Computed values

With r2SCAN, we obtain for YO(OH) [P21/m] a shear modulus of 60 GPa and a Young's modulus of 154 GPa.
With r2SCAN, we obtain for monoclinic zirconium tantalum carbide (Zr2TaC2) [No. 15] a shear modulus of 130 GPa and a Young's modulus of 317 GPa.
Calculations on CuAlSeS [I212121] with r²SCAN+rVV10 yield a shear modulus of 34 GPa and a Young's modulus of 90 GPa.
Calculations on Tc3Ni [P63/mmc] with r2SCAN yield a shear modulus of 162 GPa and a Young's modulus of 414 GPa.
Calculations on orthorhombic Nb3B3C [No. 63] with r2SCAN yield a shear modulus of 202 GPa and a Young's modulus of 490 GPa.
Calculations on cubic CaPo [No. 225] with r2SCAN yield a shear modulus of 23 GPa and a Young's modulus of 57 GPa.
With r2SCAN, we obtain for orthorhombic TiCoNi2 intermetallic [No. 63] a shear modulus of 102 GPa and a Young's modulus of 262 GPa.
With PBEsol, we obtain for Zr3GeO8 [I-42m] a shear modulus of 66 GPa and a Young's modulus of 180 GPa.
Calculations on orthorhombic NaGe2N3 [No. 36] with r2SCAN yield a shear modulus of 84 GPa and a Young's modulus of 213 GPa.
Calculations on cubic La3Ni3Sn4 intermetallic [No. 220] with r2SCAN yield a shear modulus of 18 GPa and a Young's modulus of 51 GPa.
Calculations on chalcopyrite CdSnP2 [I-42d] with r2SCAN yield a shear modulus of 31 GPa and a Young's modulus of 81 GPa.
With r²SCAN+rVV10, we obtain for chalcopyrite BeSnAs2 a shear modulus of 47 GPa and a Young's modulus of 115 GPa.